We ran r²SCAN+rVV10 on GdFeO3-type BiRhO₃ and found that its volume per atom is 12 Å³ per atom.